PBEsol gives orthorhombic CaMn2NP (space group Cmcm, no. 63) a N(E) within ~0.2 eV of E_F of 0.657 states/eV per atom, a near-E_F spin polarization of -18.47 %, a Hill-averaged shear modulus G_H of 86.97 GPa, a Hill-averaged Young's modulus of 223.5 GPa, a maximum atom-resolved spin moment of 0.863 Bohr magnetons and a ν_VRH of 0.285.
HSE06 predicts that a neutral Y-on-Sc antisite in YScZn6 (space group P4/mmm) (32-atom cell) has a N(E) within ~0.4 eV of E_F of 0.249 states/eV per atom.
HSE06 gives tetragonal Mo4Cr (110) (space group I4/m, no. 87) (film thickness 14.6 Å) (remark: doubtful: it includes the strain energy of another functional's geometry) a surface formation energy of 3.55 J/m2.
r2SCAN+rVV10 gives Pt replacing Cu (next to 2 Ag and 10 Cu) in orthorhombic NiAg2Cu5 (space group Pmmm, no. 47) (1/20 substitution) a substitutional energy of -0.88 eV.
HSE06+D3 predicts that monoclinic Zr2N2AtI (space group C2/c, no. 15) has a mean interatomic distance between astatine and its 2 nearest neighbouring atoms of 3.042 angstrom and a mean interatomic distance between iodine and its 2 nearest neighbouring atoms of 2.961 angstrom.
optB88-vdW gives Co substituting for Ag in AgZn2GaO4 (space group I-42m) (1 in 4) (remark: doubtful: the moment doesn't fit the electron count, so bands are partly filled on this k-mesh) a total magnetic moment per cell of 2.653 Bohr magnetons and a maximum atom-resolved spin moment of 2.398 Bohr magnetons.
SCAN gives rhombohedral MgPb3SnS5 (11-20) (space group R3m, no. 160) (film thickness 8.1 Å) (remark: doubtful: the cells may differ in a second way, such as a distortion that only some of them made, so their differences needn't come from the stated change) a computed bandgap energy of 1.69 eV.
HSE06 gives a (10-10) film of BaCa3Pd (about 14 Å thick (on the ordered crystal's own axes), with La for the outermost Ba) a computed bandgap energy of 0.00 eV.
SevenNet-l3i5+D3(BJ) (machine-learned potential) predicts that trigonal La2PbI2 (space group P-3m1, no. 164) has a c44 of 10.91 GPa and a ν_VRH of 0.403.
BLYP gives Sn replacing Cr (next to 2 Cr and 6 V) in orthorhombic V3Cr3Mn2 (space group Pmmm, no. 47) (1/12 substitution) a N(E) within ~0.4 eV of E_F of 0.706 states/eV per atom.
r²SCAN gives rhombohedral KRhF6 (11-20) (space group R-3m, no. 166) (film thickness 7.5 Å) a maximum atom-resolved spin moment of 1.270 Bohr magnetons.
r2SCAN+SOC predicts that a neutral Rh vacancy in Ir2RhAl3 (space group P4/mmm) (24-atom cell) has a N(E) within ~0.4 eV of E_F of 0.227 states/eV per atom.